DFT results

Task: estimate the HSE06 result for BiCs2F5O (I4mm).
Answer: calculated energy band gap 3.65 eV

Task: estimate the LDA result for Al5LaRh (P4/mmm).
Answer: calculated energy band gap 0.00 eV